First-principles data

IrZn2 intermetallic (P4/mmm) by DFT-r2SCAN -> width of hyperbolic range 0.00 eV, mean interband ε2 from 800 to 2500 nm 19
La6As2PSe3 (C2/m) by r2SCAN+rVV10 -> width of hyperbolic range 0.00 eV, mean interband ε2 from 800 to 2500 nm 1.7
SrZn6Ga2 (P4/mmm) by DFT-r2SCAN -> width of hyperbolic range 0.00 eV, mean interband ε2 from 800 to 2500 nm 34
BaAuSn4 (Cmcm) by DFT-r2SCAN -> width of hyperbolic range 0.00 eV, mean interband ε2 from 800 to 2500 nm 41
La2Ag3Al4Sn (P-4m2) by DFT-r2SCAN -> width of hyperbolic range 0.00 eV, mean interband ε2 from 800 to 2500 nm 26
Ba2Sr2Sn15 (R-3m) by DFT-r2SCAN -> width of hyperbolic range 0.00 eV, mean interband ε2 from 800 to 2500 nm 57
SrMg2Zn2Ge2 (R-3m) by DFT-r2SCAN -> width of hyperbolic range 0.00 eV, mean interband ε2 from 800 to 2500 nm 18
Ta5Zn intermetallic (Cmmm) by DFT-r2SCAN -> width of hyperbolic range 0.00 eV, mean interband ε2 from 800 to 2500 nm 45
Mg2Ir2Ga intermetallic (Immm) by DFT-r2SCAN -> width of hyperbolic range 0.00 eV, mean interband ε2 from 800 to 2500 nm 23
magnesium nickel silicide Mg3Ni6Si5 (Pmmn) by DFT-r2SCAN -> width of hyperbolic range 0.00 eV, mean interband ε2 from 800 to 2500 nm 38
In2Bi intermetallic (P63/mmc) by r2SCAN+rVV10 -> width of hyperbolic range 0.00 eV, mean interband ε2 from 800 to 2500 nm 76
SrPdCuP2 (I-4m2) by DFT-r2SCAN -> width of hyperbolic range 0.15 eV, mean interband ε2 from 800 to 2500 nm 7.7
CaBe2Ge2-type GdIr2Si2 by DFT-r2SCAN -> width of hyperbolic range 0.00 eV, mean interband ε2 from 800 to 2500 nm 32
TiV2Ni intermetallic (P4mm) by DFT-r2SCAN -> width of hyperbolic range 0.00 eV, mean interband ε2 from 800 to 2500 nm 58
lanthanum platinum zinc germanide LaPtZn2Ge (Imm2) by DFT-r2SCAN -> width of hyperbolic range 0.00 eV, mean interband ε2 from 800 to 2500 nm 28
niobium nickel germanide NbNi9Ge2 (P4/mmm) by DFT-r2SCAN -> width of hyperbolic range 0.00 eV, mean interband ε2 from 800 to 2500 nm 56